DFT results

compound; symmetry; system; functional; remark; result; experimental value
zinc-blende Si0.5Ge0.5; -; boron–vacancy defect pair (B_{Si}–V_{Ge}), an ordered alloy, net spin 1 μB at charge 0 and 0 μB at charge -1; DD-r2SCAN; "the same atoms are lower as another defect; the spin is unsure"; "acceptor level (0/-1) above Ev 0.48 eV; acceptor level (0/-1) below Ec 0.62 eV"; -
β-silicon carbide; -; copper incorporated on the silicon sublattice (Cu_{Si}), in its lowest form at each charge; DD-r2SCAN; "the spin is unsure; not checked against measurements"; "acceptor level (0/-1) above Ev 1.54 eV; dε(0/-1)/dP, referenced to the VBM 3 meV/GPa; d[EC − ε(0/-1)]/dP -5 meV/GPa"; -
c-boron phosphide; -; iron in an interstitial position (Fe_{i}); r2SCAN with HSE06 band edges; "a lower state may be missing; less sure for a partly filled d or f shell"; "donor level (+1/0) above Ev 0.48 eV; donor level (+1/0) below Ec 1.49 eV"; -
wurtzite gallium nitride; P63mc; germanium incorporated on the nitrogen sublattice (Ge_{N}), net spin 2 μB at charge +3 and 3 μB at charge +2; DD-r2SCAN; "one charge is never the lowest (negative U); the same atoms are lower as another defect; the spin is unsure"; "triple donor level (+3/+2) above Ev 0.35 eV; triple donor level (+3/+2) below Ec 3.35 eV"; -
free-standing InSe monolayer with Si at the Se site; -; -; dielectric-dependent range-separated hybrid r2SCAN; such values missed their lab check; "donor level (+1/0) above Ev 0.74 eV; donor level (+1/0) below Ec 2.44 eV; ε(+1/0) − E_vac -6.21 eV; acceptor level (0/-1) above Ev 2.13 eV; acceptor level (0/-1) below Ec 1.05 eV; ε(0/-1) − E_vac -4.81 eV"; -
extra Mo atom in phosphosilicate glass with one P to eight Si; -; mean over cells' lowest sites; HSE06 on r2SCAN geometries; "not checked against measurements; the glass is a bond-switching model; this method may prefer other sites"; "double donor level (+2/+1) above Ev 3.31 eV; donor level (+1/0) above Ev 3.55 eV"; -
free-standing single layer of 1T-SnS2 with one adsorbed gold atom; -; -; HSE06; "depends on the cell's size; a charge is only barely stable; such values missed their lab check"; "acceptor level (0/-1) above Ev 2.48 eV; acceptor level (0/-1) below Ec 0.05 eV; ε(0/-1) − E_vac -4.96 eV"; -
diamond cubic Si; Fd-3m; interstitial Hf, net spin 2 μB at charge +2 and 3 μB at charge +1; HSE06; the spin is unsure; "double donor level (+2/+1) above Ev 0.34 eV; double donor level (+2/+1) below Ec 0.80 eV"; Si (Fd-3m): defect level above the valence band = 0.32 eV (single crystal, for Hf, double donor, interstitial, DLTS), defect level above the valence band = 0.32 eV (for Hf, double donor, interstitial, activation energy)
an adatom of Bi on free-standing monolayer 1T-SnSe2; -; -; r2SCAN+rVV10 with spin–orbit coupling; such values missed their lab check; "double donor level (+2/+1) above Ev -0.21 eV; double donor level (+2/+1) below Ec 1.29 eV; ε(+2/+1) − E_vac -6.50 eV"; -
free-standing single layer of 1T-HfSe2 with one adsorbed selenium atom; -; -; dielectric-dependent range-separated hybrid r2SCAN; "a charge is only barely stable; such values missed their lab check"; "transition level (+2/0) above Ev 0.05 eV; transition level (+2/0) below Ec 2.00 eV; ε(+2/0) − E_vac -6.44 eV"; -
substitutional Cr on the Mo site next to Te vacancy in freestanding 2H-MoTe2 monolayer; -; -; dielectric-dependent range-separated hybrid r2SCAN; such values missed their lab check; "donor level (+1/0) above Ev 0.49 eV; donor level (+1/0) below Ec 1.42 eV; ε(+1/0) − E_vac -4.91 eV; acceptor level (0/-1) above Ev 1.06 eV; acceptor level (0/-1) below Ec 0.84 eV; ε(0/-1) − E_vac -4.34 eV"; -
cubic diamond (carbon); -; aluminum–oxygen defect pair (Al_{C}–O_{C}), in its lowest form at each charge; HSE06; -; "acceptor level (0/-1) above Ev 2.96 eV; dε(0/-1)/dP, referenced to the VBM -2 meV/GPa; d[EC − ε(0/-1)]/dP 7 meV/GPa"; -
a vacancy of Se beside a vacancy of Se in the same plane in free-standing monolayer 2H-MoSe2; -; -; rev-vdW-DF2; such values missed their lab check; "donor level (+1/0) above Ev -0.53 eV; donor level (+1/0) below Ec 2.02 eV; ε(+1/0) − E_vac -6.06 eV; acceptor level (0/-1) above Ev 1.22 eV; acceptor level (0/-1) below Ec 0.28 eV; ε(0/-1) − E_vac -4.32 eV"; -
α-calcium fluoride; -; tin incorporated on the calcium sublattice (Sn_{Ca}); DD-RSH-CAM; the host's gap may be too wide; "transition level (+2/0) above Ev 7.45 eV; transition level (+2/0) below Ec 5.89 eV; transition level (0/-2) above Ev 11.03 eV; transition level (0/-2) below Ec 2.32 eV; triple acceptor level (-2/-3) above Ev 11.14 eV; triple acceptor level (-2/-3) below Ec 2.21 eV"; -
cubic scandium oxide; Ia-3; carbon incorporated on the scandium sublattice (C_{Sc}), on the 24d site with 6 O neighbours at a mean 2.12 Å; G0W0@r2SCAN + r2SCAN relaxation energies; "the host's gap may be too narrow; not converged with the cell's size; not checked against measurements"; transition level (+1/-1) above Ev 4.63 eV; -
2H-molybdenum disulfide; -; scandium incorporated on the molybdenum sublattice (Sc_{Mo}); HSE06; "less sure for a partly filled d or f shell; not checked against measurements"; "double acceptor level (-1/-2) above Ev 0.89 eV; double acceptor level (-1/-2) below Ec 0.55 eV"; -
tetragonal hafnium oxide; -; molybdenum in an interstitial position (Mo_{i}); HSE06; "a lower state may be missing; less sure for a partly filled d or f shell; a charge may not be stable; the host's gap may be too narrow; this method missed its lab check"; "double donor level (+2/+1) above Ev 4.60 eV; double donor level (+2/+1) below Ec 1.71 eV; donor level (+1/0) above Ev 4.72 eV; donor level (+1/0) below Ec 1.59 eV"; -
wurtzite beryllium oxide; P63mc; magnesium incorporated on the beryllium sublattice (Mg_{Be}); DD-RSH-CAM; "the carriers may be the host's own; the host's gap may be too wide"; "transition level (0/-2) above Ev 10.53 eV; transition level (0/-2) below Ec 1.15 eV"; -
sinoite (disilicon dinitride oxide); -; zinc incorporated on the silicon sublattice (Zn_{Si}), net spin 1 μB at charge -1 and 0 μB at charge -2; r2SCAN; this method missed its lab check; "double acceptor level (-1/-2) above Ev 1.45 eV; double acceptor level (-1/-2) below Ec 4.18 eV"; -
alpha-quartz silica; P3221; mercury incorporated on the silicon sublattice (Hg_{Si}), net spin 1 μB at charge -1 and 0 μB at charge -2, in a metastable form at charge -2; r2SCAN; this method missed its lab check; "double acceptor level (-1/-2) above Ev 3.34 eV; double acceptor level (-1/-2) below Ec 3.26 eV"; -
zinc-blende indium phosphide; F-43m; molybdenum incorporated on the indium sublattice (Mo_{In}); DD-RSH-CAM; less sure for a partly filled d or f shell; "donor level (+1/0) above Ev 1.01 eV; donor level (+1/0) below Ec 0.44 eV"; -
a vacancy of Bi in free-standing monolayer BiOCl; -; -; dielectric-dependent range-separated hybrid r2SCAN; "the same atoms are lower as another defect; such values missed their lab check"; "acceptor level (0/-1) above Ev 1.29 eV; acceptor level (0/-1) below Ec 3.64 eV; ε(0/-1) − E_vac -7.52 eV"; -
alpha-Ga2O3; R-3c; Fe on Ga's site; HSE06; "less sure for a partly filled d or f shell; the host's gap may be too narrow; this method missed its lab check"; "acceptor level (0/-1) above Ev 3.87 eV; acceptor level (0/-1) below Ec 0.77 eV"; Ga2O3 (β, C2/m): defect level below the conduction band = 0.8 eV (single crystal, for Fe, acceptor, Fe on Ga site, E2 electron trap, approximate)
rutile magnesium fluoride; -; antimony incorporated on the magnesium sublattice (Sb_{Mg}); DD-RSH-CAM; the host's gap may be too wide; "double acceptor level (-1/-2) above Ev 11.95 eV; double acceptor level (-1/-2) below Ec 2.26 eV; triple acceptor level (-2/-3) above Ev 12.19 eV; triple acceptor level (-2/-3) below Ec 2.02 eV; transition level (-3/-4) above Ev 12.92 eV; transition level (-3/-4) below Ec 1.28 eV"; -
A-type lanthanum oxide; -; manganese incorporated on the lanthanum sublattice (Mn_{La}), in its lowest form at each charge; DD-r2SCAN; not checked against measurements; "acceptor level (0/-1) above Ev 2.60 eV; dε(0/-1)/dP, referenced to the VBM 17 meV/GPa; d[EC − ε(0/-1)]/dP -14 meV/GPa"; -
anatase titanium dioxide; -; bismuth incorporated on the titanium sublattice (Bi_{Ti}); r2SCAN with HSE06 band edges; "spin-orbit coupling matters here, and is left out; the host's gap is unsure; this method missed its lab check"; "transition level (+1/-1) above Ev 2.45 eV; transition level (+1/-1) below Ec 1.18 eV"; -
monoclinic zirconia; -; gold in an interstitial position (Au_{i}); HSE06; "a lower state may be missing; spin-orbit coupling matters here, and is left out; the carriers may be the host's own; less sure for a partly filled d or f shell; the host's gap may be too narrow; this method missed its lab check"; "transition level (+3/+1) above Ev 2.26 eV; transition level (+3/+1) below Ec 3.01 eV; transition level (+1/-1) above Ev 3.79 eV; transition level (+1/-1) below Ec 1.48 eV"; -
ordered Sc0.125Al0.875N; Cm; phosphorus incorporated on the aluminum sublattice (P_{Al}), an ordered alloy, on the 2a site with 4 N neighbours at a mean 1.91 Å; HSE06; "a charge may not be stable; the host's gap may be too narrow"; "acceptor level (0/-1) above Ev 4.41 eV; acceptor level (0/-1) below Ec 0.96 eV; double acceptor level (-1/-2) above Ev 4.42 eV; double acceptor level (-1/-2) below Ec 0.96 eV; transition level (-2/-4) above Ev 5.14 eV; transition level (-2/-4) below Ec 0.24 eV"; -
rhombohedral antimony telluride; R-3m; tin incorporated on the antimony sublattice (Sn_{Sb}); r2SCAN+rVV10 with HSE06 band edges + a hydrogenic model with r2SCAN's band mass; "an unsure finite-size correction; spin-orbit coupling matters here, and is left out; this method missed its lab check"; "acceptor level (0/-1) above Ev 0.00 eV; acceptor level (0/-1) below Ec 0.43 eV"; -
diamond-cubic Ge; Fd-3m; Au on Ge's site, net spin 0 μB at charge +1 and 1 μB at charge 0; HISS; "the spin is unsure; this method missed its lab check"; "donor level (+1/0) above Ev 0.13 eV; donor level (+1/0) below Ec 0.94 eV"; Ge (Fd-3m): defect level above the valence band = 0.05 eV (for Au, donor level), defect level below the conduction band = 0.62 eV (for Au, 300 K, donor)
cubic yttrium oxide; -; aluminum incorporated on the yttrium sublattice (Al_{Y}), in its lowest form at each charge; r2SCAN; not checked against measurements; "donor level (+1/0) above Ev 0.24 eV; dε(+1/0)/dP, referenced to the VBM -9 meV/GPa; d[EC − ε(+1/0)]/dP 36 meV/GPa"; -
rock-salt magnesium oxide; -; rhodium incorporated on the magnesium sublattice (Rh_{Mg}); G0W0@r2SCAN + r2SCAN relaxation energies; "less sure for a partly filled d or f shell; the host's gap may be too narrow; not converged with the cell's size; not checked against measurements"; donor level (+1/0) above Ev 4.35 eV; -